Computed values

Formula  Space group  Method  Result
AgPO2F2  C2/c  r2SCAN shifted to the HSE06 gap  refractive index extrapolated to infinite wavelength 1.54; ε_inf 2.37; n(589 nm) 1.55; Δn (long-wavelength limit) 0.023; 589 nm birefringence 0.026; Abbe coefficient 55
BaGdAgSe3  Cmcm  r2SCAN+rVV10  E_f -1.80 eV/atom
Ta8Rh  I4/mmm  DFT-r2SCAN  Ta 5d partial density of states at the Fermi level per eV per Ta atom 0.71; Rh 4d partial density of states at the Fermi level per eV per Rh atom 0.36
Cu2NiPS4  I-4  DFT-r2SCAN  ΔE to next VB (same spin) 0.15 eV
CaGd2Cu2Al7  R-3m  DFT-r2SCAN  E_f -0.47 eV/atom
Rb4InGe3Br12  Im-3m  r2SCAN+rVV10  Rb-site Vzz 0.28 ×10²¹ V/m²; electric field gradient asymmetry η at the rubidium nucleus 0.00; Rb quadrupolar coupling constant CQ (absolute value) 0.894 MHz; highest ν_NQR(Rb) 0.447 MHz; In-site Vzz 0.00 ×10²¹ V/m²; Ge-site Vzz -2.99 ×10²¹ V/m²
LaPdCuIn  R3m  DFT-r2SCAN  number of electrons in occupied 3d states per Cu atom 9.7; centre of gravity of the occupied Cu 3d states with respect to the Fermi energy -3.13 eV; number of electrons in occupied 5s states per In atom 1.2; centre of gravity of the occupied In 5s states with respect to the Fermi energy -6.07 eV; number of electrons in occupied 5p states per In atom 2.3; centre of gravity of the occupied In 5p states with respect to the Fermi energy -2.40 eV
Li3Tl3MgBr8  R-3m  DFT-HSE06  calculated bandgap 2.66 eV
Ag3SnSe3  R-3  DFT-r2SCAN  average volume per atom 23.8 Å^3/atom
Ca5Sn4  C2/m  DFT-r2SCAN  number of electrons in occupied 5s states per Sn atom 1.6; centre of gravity of the occupied Sn 5s states with respect to the Fermi energy -7.44 eV; number of electrons in occupied 5p states per Sn atom 3.8; centre of gravity of the occupied Sn 5p states with respect to the Fermi energy -2.13 eV
MnTe2S6  C2/m  r2SCAN+rVV10  mh* (10° from c*) 0.17 m_0; mh at 10° to [100] 1.1 m_0; hole effective mass along [010] 1.2 m_0
HfPt2Zn2  Fddd  DFT-r2SCAN  Hf-site Vzz 33.3 ×10²¹ V/m²; electric field gradient asymmetry η at the hafnium nucleus 0.24; Hf quadrupolar coupling constant CQ (absolute value) 2712 MHz; highest ν_NQR(Hf) 578 MHz; Zn-site Vzz -6.53 ×10²¹ V/m²; electric field gradient asymmetry η at the zinc nucleus 0.14
Sr2MgIn3Al4  P-4m2  DFT-r2SCAN  average volume per atom 25.1 Å^3/atom
Cs2AgSc3F12  R-3m  r2SCAN shifted to the HSE06 gap  refractive index extrapolated to infinite wavelength 1.49; ε_inf 2.22; n(589 nm) 1.50; Δn (long-wavelength limit) 0.047; 589 nm birefringence 0.050; Abbe coefficient 71
HfNbSe4  P2/m  r2SCAN+rVV10  DOS at the Fermi level 0.39 per eV per atom
HfZr3  P63/mmc  DFT-r2SCAN  nearest-neighbour bond length d(Hf–Zr) 3.17 Å